Calculated properties

1. Ti2HfSi3 (Cmmm), pressurized to 12 GPa: DFT (PBEsol) volume per atom 14.0 Å³/atom